Computed values

DFT-r2SCAN predicts that the (11-20) surface of UCr6P4 (P-6m2) (ending in P over 2 Cr) has a tensile surface stress averaged over directions of -0.3 N/m.

DD-RSH-CAM predicts that an oxygen vacancy in Ba(NO3)Cl (Pnma) (on the 8d position, fractional coordinates 0.07, 0.55, 0.35) (remark: further charges may be stable) has a transition level above valence band (+2/+1) of 1.34 eV, a transition level below conduction band (+2/+1) of 5.73 eV, a transition level above valence band (+1/0) of 2.21 eV and a transition level below conduction band (+1/0) of 4.86 eV.

r2SCAN with HSE06 band edges gives Ba on K's site in KNaS (Pnma) (in the growth that favours it most) (remark: further charges may be stable) a formation energy with Fermi level at valence band top (charge +1) of -2.23 eV and a formation energy with Fermi level at valence band top (charge 0) of 1.31 eV.

DFT-r2SCAN gives a neutral barium vacancy in Ba4Ir6O19 (I23) (at the Ba-rich extreme) a unrelaxed formation energy of 9.07 eV and a change of net moment of 0.9 μB.